Simulation summary

| Crystal | Symmetry | Case | Functional | Remark | Result |
|---|---|---|---|---|---|
| gas-phase reaction Ru(CH2CHCHCH2)(CO)3 → Ru(CO)3 + CH2CHCHCH2 | - | - | rev-vdW-DF2//PBE0-D3(BJ) | not checked against measurements | Δ_rH(298 K) 257.3 kJ mol⁻¹ |
| monoclinic zirconium dioxide | P2_1/c | point defect Os_Zr, in its lowest form at each charge | DFT-r2SCAN | the supercell may bias an open shell's anisotropy; not checked against measurements | lowest of the three principal elastic dipole components, charge +1, Fermi level pinned to the VBM (positive = lattice dilation) -11.7 eV; intermediate principal value of the force dipole tensor (elastic dipole, positive for dilation of the crystal) in the +1 charge state, E_F at the valence band top -1.8 eV; elastic dipole tensor, max. principal value (q = +1, E_F at VBM, > 0 for expansion) 4.6 eV |